La3O2S (#164), fixed La3N2S cell
functional: HSE06
electronic density of states near the Fermi level (within about 0.2 eV): 0.358 states/eV per atom

Sn2V5Hf (#115)
functional: HSE06
electronic density of states near the Fermi level (within about 0.2 eV): 0.783 states/eV per atom

GaNiTa (#189)
functional: PBEsol
electronic density of states near the Fermi level (within about 0.2 eV): 0.467 states/eV per atom
arithmetic mean of the Voigt and Reuss shear moduli: 90.60 GPa
polycrystalline Young's modulus (Hill): 237.2 GPa
elastic stiffness constant C11: 314.9 GPa
elastic stiffness constant C12: 130.9 GPa
elastic stiffness constant C13: 175.1 GPa

ZnY4Si3 (#123)
functional: HISS
electronic density of states near the Fermi level (within about 0.2 eV): 0.583 states/eV per atom

Ni5Ta (#216), -1.2% uniaxial deformation along [111]
functional: MVS
electronic density of states near the Fermi level (within about 0.2 eV): 0.747 states/eV per atom

ferric oxide (Fe2O3) (#167)
functional: WC
electronic density of states near the Fermi level (within about 0.2 eV): 0.821 states/eV per atom
spin polarization ratio near the Fermi energy: -99.65 %
maximum local spin moment: 0.912 μ_B
measured: ordered moment = 4.9 μB (α, for Fe, 4.2 K)

GaAl2PtSr2 (#187)
functional: BLYP
electronic density of states near the Fermi level (within about 0.2 eV): 0.690 states/eV per atom

NbZrCN (R3m), on the lattice of VZrCN
functional: r2SCAN+SOC
electronic density of states near the Fermi level (within about 0.2 eV): 0.292 states/eV per atom